LDA gives Be-alloyed rock-salt MgO containing 2 Be in place of Mg per 16 formula units (one quasi-random cell, (001) film at -1% biaxial strain, space group P1, pseudocubic axes a ≤ b) (remark: the same calculation in r2SCAN+rVV10 missed its lab check; r2SCAN+rVV10 missed a lab check of how strain shifts anatase's soft mode) a soft-mode frequency along c of 360 cm-1.
r2SCAN+rVV10 gives rutile TiO2 with 2 La for Ti and 1 O vacancy in 8 formula units (lowest arrangement found, (110) film at 0% biaxial strain, space group P1, the ideal rutile cell's axes a ≤ b) (remark: this method missed its lab check; the rutile cell is partly reconstructed; for one orientation of the dopants; r2SCAN+rVV10 missed a lab check of how strain shifts anatase's soft mode; undoped rutile TiO2 comes out much too soft) a soft-mode frequency along c of 208 cm-1 and a soft-mode share of the ionic permittivity along c of 0.12.